Formula & Symmetry & System & Theory & Remark & Result \\
\hline
Hg1 K4 P2 & R-3m, No. 166 & +1% equibiaxial strain in (11-20) & DFT (r2SCAN) & doubtful & hole conductivity effective mass (directional harmonic mean) 2.436 m0 \\
Bi1 Cs1 Te2 & R3m, No. 160 & - & DFT (PBEsol) & doubtful & hole conductivity effective mass (directional harmonic mean) 1.572 m0 \\
Cd1 Cs2 Te2 & Ibam, No. 72 & - & DFT (PBEsol) & doubtful & hole conductivity effective mass (directional harmonic mean) 1.126 m0 \\
As3 Bi1 Se6 & P21/m, No. 11 & -1.5% equibiaxial strain in (001) & DFT (r2SCAN) & - & hole conductivity effective mass (directional harmonic mean) 0.553 m0; strain energy E_s 2.111 meV atom⁻¹; average in-plane stress (tensile positive) -0.829 GPa \\
C6H2F4O2 & P21/c, No. 14 & +2% equibiaxial strain in (010) & r²SCAN+D3(BJ) & doubtful & hole conductivity effective mass (directional harmonic mean) 8.147 m0 \\
Ag1 Fr3 Na2 P1 Sb1 & R3m, No. 160 & - & DFT (r2SCAN) & - & hole conductivity effective mass (directional harmonic mean) 0.973 m0 \\
C6H3Cl3 & C2/c, No. 15 & -0.8% equibiaxial strain in (001) & rVV10 & - & hole conductivity effective mass (directional harmonic mean) 1.788 m0; strain energy E_s 0.151 meV atom⁻¹; average in-plane stress (tensile positive) -0.226 GPa \\
B3 magnesium telluride & - & pressurized to 3 GPa & WC & - & hole conductivity effective mass (directional harmonic mean) 0.406 m0 \\
Br6 Hf1 Ru1 & P-31m, No. 162 & - & rev-vdW-DF2 & doubtful & hole conductivity effective mass (directional harmonic mean) 5.966 m0 \\
O2 Sn1 Zn1 & Imma, No. 74 & - & r²SCAN+D3(BJ) & - & hole conductivity effective mass (directional harmonic mean) 0.824 m0 \\
C6H4N2O4 & P21/c, No. 14 & pressurized to 4.5 GPa & HSE06+D3 & doubtful & hole conductivity effective mass (directional harmonic mean) 2.116 m0 \\
Ba4Ta2O9 & P63/m & at 4 GPa & DFT (PBEsol) & - & hole conductivity effective mass (directional harmonic mean) 2.443 m0 \\
P1 Sb1 Se4 & P-1, No. 2 & - & rev-vdW-DF2 & - & hole conductivity effective mass (directional harmonic mean) 0.673 m0 \\
C5H8N4O4 & Cc, No. 9 & pressurized to 6 GPa & MGGAC & - & hole conductivity effective mass (directional harmonic mean) 2.382 m0 \\
Pb2ScBiO6 & Fm-3m & on the lattice of Pb2ScNbO6 & DFT (PBEsol) & doubtful & hole conductivity effective mass (directional harmonic mean) 0.822 m0 \\
Ba1 Bi1 Hg1 Na1 & F-43m, No. 216 & +1.5% (111) biaxial strain, out-of-plane dimension fixed & hybrid DFT (HSE06) & doubtful & hole conductivity effective mass (directional harmonic mean) 1.026 m0 \\